DFT results

We ran DFT (PBEsol) on ordered Zr0.5Ti1.5Mn [#123] and found that its stiffness matrix element C33 is 196.1 GPa, its stiffness matrix element C44 is 25.62 GPa and its Poisson's ratio (Voigt–Reuss–Hill average) is 0.368.
We ran DFT (PBEsol) on YScAs [P4/nmm] and found that its stiffness matrix element C33 is 185.4 GPa, its stiffness matrix element C44 is 55.67 GPa, its Poisson's ratio (Voigt–Reuss–Hill average) is 0.221, its polycrystalline longitudinal elastic wave velocity vl is 5.543 km s⁻¹, its shear sound speed (polycrystalline) is 3.317 km s⁻¹ and its Debye temperature from elastic constants is 393.1 K.
When Hf3Ru2Pd [P4/mmm] is calculated with DFT (PBEsol), the stiffness matrix element C33 is 230.5 GPa, the stiffness matrix element C44 is 73.95 GPa, the Poisson's ratio (Voigt–Reuss–Hill average) is 0.340, the polycrystalline longitudinal elastic wave velocity vl is 4.527 km s⁻¹, the shear sound speed (polycrystalline) is 2.228 km s⁻¹ and the Debye temperature from elastic constants is 289.9 K.
We ran DFT (PBEsol) on AlCCrTi [#187] and found that its stiffness matrix element C33 is 310.6 GPa, its stiffness matrix element C44 is 132.3 GPa, its Poisson's ratio (Voigt–Reuss–Hill average) is 0.205, its polycrystalline longitudinal elastic wave velocity vl is 8.403 km s⁻¹, its shear sound speed (polycrystalline) is 5.119 km s⁻¹ and its Debye temperature from elastic constants is 733.8 K.
We ran DFT (PBEsol) on Ca4Cu [#114] and found that its stiffness matrix element C33 is 41.04 GPa, its stiffness matrix element C44 is 4.08 GPa and its Poisson's ratio (Voigt–Reuss–Hill average) is 0.337.
When Ti2WMn3 [P4/mmm] is calculated with DFT (PBEsol), the stiffness matrix element C33 is 428.1 GPa, the stiffness matrix element C44 is 73.21 GPa, the maximum atom-resolved spin moment is 0.494 Bohr magnetons and the Poisson's ratio (Voigt–Reuss–Hill average) is 0.310.
We ran DFT (PBEsol) on Sc5Co4Cu [P4/mmm] and found that its stiffness matrix element C33 is 193.6 GPa, its stiffness matrix element C44 is 54.89 GPa, its Poisson's ratio (Voigt–Reuss–Hill average) is 0.305, its polycrystalline longitudinal elastic wave velocity vl is 5.783 km s⁻¹, its shear sound speed (polycrystalline) is 3.060 km s⁻¹ and its Debye temperature from elastic constants is 413.8 K.
When AuP8Pd3 [#148] is calculated with hybrid DFT (HSE06), the stiffness matrix element C33 is 230.8 GPa, the stiffness matrix element C44 is 103.1 GPa and the Poisson's ratio (Voigt–Reuss–Hill average) is 0.283.